Computed values

wurtzite AlN (P63mc), Ca on Al's site next to Ti on Al's site, charge -1, spin 1/2, about Cs symmetry, nucleus: Al with 4 N at 1.86 to 1.90 Å, 3.12 Å from the atom with the most spin, mean of 2 alike
functional: HSE06
remark: the isotropic part lacks core polarization
isotropic component of the aluminum-27 hyperfine interaction: 7.43 MHz
²⁷Al dipolar hyperfine coupling b (A∥ = a_iso + 2b): 0.86 MHz

theta-aluminum(III) oxide, Hf_{Al}–Hf_{Al} complex, charge +1, spin 1/2, on the Al site with 6 O at a mean 1.93 Å and the Al site with 6 O at a mean 1.93 Å, about Cs symmetry, nucleus: Al with 4 O at 1.74 to 1.78 Å, 3.25 Å from the atom with the most spin, mean of 2 alike
functional: r2SCAN on HSE06 geometries
remark: the isotropic part lacks core polarization
isotropic component of the aluminum-27 hyperfine interaction: 10.0 MHz
²⁷Al dipolar hyperfine coupling b (A∥ = a_iso + 2b): 0.53 MHz

C (Fd-3m), Al on C's site next to Be on C's site, charge +1, spin 1, about C3v symmetry, nucleus: Al with 1 Be at 1.94 Å and 6 C at 1.96 to 2.14 Å, part of the defect, 1.96 Å from the atom with the most spin
functional: PBEsol on HSE06 geometries
remark: the isotropic part lacks core polarization
isotropic component of the aluminum-27 hyperfine interaction: -26.8 MHz
²⁷Al dipolar hyperfine coupling b (A∥ = a_iso + 2b): -3.59 MHz

monoclinic hafnium(IV) oxide (#14), Al_{Hf}–Lu_{Hf} complex, charge -1, spin 1/2, about C1 symmetry, nucleus: Al with 6 O at 1.85 to 2.16 Å, part of the defect, 1.89 Å from the atom with the most spin
functional: HSE06
remark: this charge is never the stable one; the isotropic part lacks core polarization
isotropic component of the aluminum-27 hyperfine interaction: -13.7 MHz
²⁷Al dipolar hyperfine coupling b (A∥ = a_iso + 2b): 0.83 MHz

anatase (titanium(IV) oxide), Al_{Ti}–F_{O} complex, charge +1, spin 1/2, about C1 symmetry, nucleus: Al with 5 O at 1.84 to 1.94 Å and 1 F at 1.90 Å, part of the defect, 1.94 Å from the atom with the most spin
functional: DD-PBE0 on HSE06 geometries
remark: a lower, rearranged state exists; the isotropic part lacks core polarization
isotropic component of the aluminum-27 hyperfine interaction: -16.2 MHz
²⁷Al dipolar hyperfine coupling b (A∥ = a_iso + 2b): 1.11 MHz